crystal, space group, system, method, remark, highest zone-center phonon frequency [cm⁻¹]
tetragonal FeIr2Cd3, "P4/mmm, tetragonal", -, BEEF-vdW, not the ground state; without LO-TO splitting, 198
rhombohedral Mg3Ga2O6, "R3m, rhombohedral", (0001)-plane biaxial strain: -0.8%, r²SCAN, without LO-TO splitting, 710
Mn2CoSn, F-43m, +1.2% uniaxial strain along [111], r²SCAN, without LO-TO splitting, 246
orthorhombic ordered Hg0.8Zn0.2Se0.4Te0.6, "Imm2, orthorhombic", applied [001]–[010] shear of +3%, GGA-PBEsol, without LO-TO splitting, 180
orthorhombic B3AlP3As, "Amm2, orthorhombic", under an applied pressure of 1.5 GPa, SevenNet-l3i5 (machine-learned potential), without LO-TO splitting, 762
orthorhombic CsMgAgSe2, "Cmme, orthorhombic", lattice parameters set to CsMgAgS2 values, r²SCAN, without LO-TO splitting, 366
cubic Mg3NF3, "Pm-3m, cubic", -, r²SCAN, without LO-TO splitting, 610
trigonal LiInTe2, "P-3m1, trigonal", under an applied pressure of 4 GPa, HSE, without LO-TO splitting, 288